* amorphous InGaZnO_x (In/Ga/Zn molar ratio 3/1/2), In atom (with a share of the trapped electrons; neighbours O at 2.23, 2.25, 2.28 and 2.30 Å; nearest metal Zn at 3.10 Å; 1.66 Å from the defect) at an O vacancy holding one H (charge -1; as H on metal; the missing O was bonded to 3 In and 1 Zn; nearest metals In at 1.7 Å, In at 2.1 Å, In at 2.5 Å, In at 2.7 Å and Zn at 3.7 Å): HSE06 on r²SCAN geometries (remark: such values missed their lab check, which had only other elements; a learned potential made the glass; it may ionize in a larger cell; metals trap two of the electrons, and in HSE06 such forms are almost never as stable as charge +1; the sign means little, as η is near 1) quadrupole coupling C_Q of ¹¹⁵In 88 MHz, field-gradient asymmetry η 0.73
* amorphous InGaZnO_x (In/Ga/Zn molar ratio 2/1/1), In atom (bonded to 5 O; 2.23 Å from the defect) at an O vacancy (charge +2; the missing O was bonded to 3 In and 1 Zn; nearest metals Zn at 2.1 Å, In at 2.2 Å, In at 2.8 Å, In at 2.9 Å and Ga at 3.1 Å): HSE06 on r²SCAN geometries (remark: such values missed their lab check, which had only other elements; a learned potential made the glass; includes a lasting rearrangement of the glass) quadrupole coupling C_Q of ¹¹⁵In 244 MHz
* amorphous In-Ga-Zn oxide (In:Ga:Zn = 4:1:1), In atom (bonded to 6 O at 2.08 to 2.33 Å), defect-free, quenched sample 1: LAK on r²SCAN geometries (remark: such values missed their lab check, which had only other elements; a learned potential made the glass) quadrupole coupling C_Q of ¹¹⁵In -186 MHz
* amorphous InGaZnO_x (In/Ga/Zn molar ratio 2/1/2), In atom (with a share of the trapped electrons; neighbours O at 2.10, 2.24, 2.32, 2.39 and 2.43 Å; nearest metal In at 2.83 Å; 2.41 Å from the defect) at interstitial H (charge -1; as a hydroxyl; nearest metals Ga at 2.3 Å, In at 2.4 Å, In at 2.6 Å, Zn at 2.7 Å and In at 2.9 Å): r2SCAN (remark: such values missed their lab check, which had only other elements; a learned potential made the glass; metals trap two of the electrons, and in HSE06 such forms are almost never as stable as charge +1) quadrupole coupling C_Q of ¹¹⁵In -292 MHz, field-gradient asymmetry η 0.29
* low-density amorphous structure of InGaZnO4 at 5.24 grams per cubic centimetre, In atom (bonded to 5 O; 3.41 Å from the defect) at interstitial H (charge -1; as H on metal; nearest metals Ga at 1.6 Å, In at 2.7 Å, Ga at 2.7 Å, Ga at 2.9 Å and Zn at 2.9 Å): HSE06 on r²SCAN geometries (remark: such values missed their lab check, which had only other elements; a learned potential made the glass; usually not the lowest form at this charge) quadrupole coupling C_Q of ¹¹⁵In 259 MHz
* amorphous InGaZnO_x (In/Ga/Zn molar ratio 1/1/2), In atom (bonded to 5 O at 2.04 to 2.25 Å), quenched sample no. 1, free of defects: r²SCAN with semicore states (remark: such values missed their lab check, which had only other elements; a learned potential made the glass; the sign means little, as η is near 1) quadrupole coupling C_Q of ¹¹⁵In -199 MHz
* a-In2O3, In atom (bonded to 6 O; 3.58 Å from the defect) at an O vacancy (charge +2; the missing O was bonded to 4 In; nearest metals In at 2.2 Å, In at 2.5 Å, In at 2.9 Å, In at 3.0 Å and In at 3.6 Å): HSE06 on r²SCAN geometries (remark: such values missed their lab check, which had only other elements; a learned potential made the glass) quadrupole coupling C_Q of ¹¹⁵In -162 MHz
* amorphous In-Ga-Zn oxide (In:Ga:Zn = 10:1:1), In atom (bonded to 6 O at 2.13 to 2.43 Å), defect-free, quenched sample 2: r2SCAN (remark: such values missed their lab check, which had only other elements; a learned potential made the glass) quadrupole coupling C_Q of ¹¹⁵In 216 MHz, field-gradient asymmetry η 0.14
* amorphous InGaZnO_x (In/Ga/Zn molar ratio 2/2/1), In atom (bonded to 5 O; 3.47 Å from the defect) at interstitial H (charge -1; as a hydroxyl; nearest metals Ga at 2.4 Å, In at 2.4 Å, Zn at 2.5 Å, Zn at 2.7 Å and In at 3.1 Å): LAK on r²SCAN geometries (remark: such values missed their lab check, which had only other elements; a learned potential made the glass; metals trap two of the electrons, and in HSE06 such forms are almost never as stable as charge +1; includes a lasting rearrangement of the glass) quadrupole coupling C_Q of ¹¹⁵In -249 MHz
* amorphous InZnO_x (In/Zn = 5/1), In atom (bonded to 6 O; to 5 O without the defect; 3.95 Å from the defect) at an O vacancy holding one H (charge +1; as H on metal; the missing O was bonded to 4 In; nearest metals In at 2.2 Å, In at 2.3 Å, In at 2.5 Å, In at 2.7 Å and Zn at 2.9 Å): HSE06 on r²SCAN geometries (remark: such values missed their lab check, which had only other elements; a learned potential made the glass) quadrupole coupling C_Q of ¹¹⁵In 264 MHz
* amorphous InZnO_x (In/Zn = 1/3), In atom (bonded to 6 O; 3.31 Å from the defect) at interstitial H (charge -1; as H on metal; nearest metals Zn at 1.6 Å, Zn at 1.7 Å, Zn at 2.6 Å, Zn at 2.6 Å and Zn at 2.8 Å): r2SCAN (remark: such values missed their lab check, which had only other elements; a learned potential made the glass; usually not the lowest form at this charge; includes a lasting rearrangement of the glass) quadrupole coupling C_Q of ¹¹⁵In 141 MHz, field-gradient asymmetry η 0.64
* amorphous InGaZnO_x (In/Ga/Zn molar ratio 3/1/1), In atom (bonded to 5 O; to 6 O without the defect; 2.45 Å from the defect) at an O vacancy (charge 0; the missing O was bonded to 3 In and 1 Ga; nearest metals In at 2.1 Å, In at 2.1 Å, Ga at 2.2 Å, In at 2.4 Å and In at 2.6 Å): r2SCAN (remark: such values missed their lab check, which had only other elements; a learned potential made the glass; it may ionize in a larger cell) quadrupole coupling C_Q of ¹¹⁵In 182 MHz, field-gradient asymmetry η 0.83
* amorphous InGaZnO_x (In/Ga/Zn molar ratio 5/1/3), In atom (bonded to 6 O; 2.80 Å from the defect) at interstitial H (charge -1; as a hydroxyl; nearest metals Zn at 2.7 Å, In at 2.8 Å, In at 2.8 Å, In at 2.8 Å and Zn at 2.9 Å): r2SCAN (remark: such values missed their lab check, which had only other elements; a learned potential made the glass; it may ionize in a larger cell; metals trap two of the electrons, and in HSE06 such forms are almost never as stable as charge +1; includes a lasting rearrangement of the glass) quadrupole coupling C_Q of ¹¹⁵In -300 MHz, field-gradient asymmetry η 0.63
* amorphous InZnO_x (In/Zn = 2/1), In atom (bonded to 4 O at 2.01 to 2.09 Å), quenched sample no. 2, free of defects: r²SCAN with semicore states (remark: such values missed their lab check, which had only other elements; a learned potential made the glass) quadrupole coupling C_Q of ¹¹⁵In -230 MHz
* amorphous In-Ga oxide (In:Ga = 1:1), In atom (neighbours O at 2.13, 2.22, 2.30, 2.36, 2.36 and 2.54 Å; H at 1.95 Å; nearest metal Ga at 3.19 Å; 1.95 Å from the defect) at an O vacancy holding two H (charge 0; as two H on metals; the missing O was bonded to 1 In and 2 Ga; nearest metals Ga at 1.9 Å, Ga at 2.0 Å, In at 2.2 Å, In at 3.2 Å and Ga at 3.2 Å): LAK on r²SCAN geometries (remark: such values missed their lab check, which had only other elements; a learned potential made the glass) quadrupole coupling C_Q of ¹¹⁵In -194 MHz, field-gradient asymmetry η 0.27
* amorphous InGaZnO_x (In/Ga/Zn molar ratio 1/3/2), In atom (with a share of the trapped electrons; neighbours O at 2.23, 2.37, 2.50 and 2.50 Å; nearest metal Zn at 2.98 Å; 2.7 Å from the defect) at interstitial H (charge -1; as a hydroxyl; nearest metals Zn at 2.5 Å, In at 2.7 Å, Ga at 2.8 Å, In at 2.8 Å and In at 3.0 Å): r2SCAN (remark: such values missed their lab check, which had only other elements; a learned potential made the glass; metals trap two of the electrons, and in HSE06 such forms are almost never as stable as charge +1; includes a lasting rearrangement of the glass) quadrupole coupling C_Q of ¹¹⁵In -262 MHz, field-gradient asymmetry η 0.19